Q: What does r2SCAN+rVV10 give for Ag2HgSeSiTe3 (Cm, monoclinic)?
A: The K0 is 38 GPa.

Task: estimate the AFQMC on the volume (against r2SCAN) result for GaO3Si (P-31m, trigonal).
Answer: auxiliary-field quantum Monte Carlo correction to the volume 0.2 %

Q: What does r2SCAN give for the (010) surface plane of Ga3Ir2La (Cmcm, orthorhombic)?
A: The surface energy is 1.1 J/m^2.

Q: What does HSE06 give for ordered Mg0.25Zn0.75O (Cm, monoclinic)?
A: The formation enthalpy is -1.8 eV/atom.

Q: What does r2SCAN give for Li2O11Ta4 (R-3c, rhombohedral)?
A: The net magnetization is 0.0 Bohr magnetons per atom.

Task: estimate the r2SCAN result for GeLuRu (P-62m, hexagonal).
Answer: density 11.09 g/cm3, signed distance to the hull of all other phases (positive above) -52 meV atom⁻¹, cohesive energy per atom 5.61 eV/atom and D(EF) 0.27 per eV per atom

Q: What does derived from G₀W₀@HSE06 give for zincblende SZn?
A: The band gap increase from HSE06 to G0W0 is 0.61 eV.

Task: estimate the r2SCAN result for the (010) surface of NaInSn2 (P212121).
Answer: surface energy 0.5 J/m^2

Q: What does r2SCAN give for Cu3Ga (P6_3/mmc, hexagonal)?
A: The shear modulus G is 51 GPa and the E is 137 GPa.

Q: What does r2SCAN give for the (011) surface plane of AlCoSi (P2_1/m, monoclinic) (nonmagnetic calculation)?
A: The surface energy is 1.7 J/m^2.

Task: estimate the r2SCAN result for AsGe2Mg2P3 (C2, monoclinic).
Answer: density 3.31 g/cm3, signed distance to the hull of all other phases (positive above) 9 meV atom⁻¹ and cohesive energy per atom 3.41 eV/atom

Task: estimate the r2SCAN result for the (11-2) surface plane of γ-O5Ti3 (remark: perhaps lowered by a distortion).
Answer: surface energy 1.2 J/m^2

Q: What does r2SCAN+rVV10 give for ScSrTe4Y (Pnma, orthorhombic)?
A: The K0 is 47 GPa.

Task: estimate the r2SCAN result for the (211) surface plane of Au4MgPd4 (I4/mmm, tetragonal).
Answer: E_vac − EF 4.8 eV

Task: estimate the PBEsol+DMFT at 600 K with a fixed double counting, paramagnetic result for CSiTi3 (Cmcm, orthorhombic).
Answer: DMFT spectral gap in the paramagnetic state 0.0 eV, DMFT mass enhancement 1/Z 1.16, DMFT electronic specific heat coefficient per formula unit 9.1 mJ/(mol K²), largest unscreened (instantaneous) local moment along one axis within DMFT 1.60 μ_B and largest persistent on-site moment along one axis in the paramagnetic DMFT solution 0.11 μ_B

Task: estimate the r2SCAN result for Na4S4Sn (P-42_1c, tetragonal).
Answer: net magnetization 0.0 Bohr magnetons per atom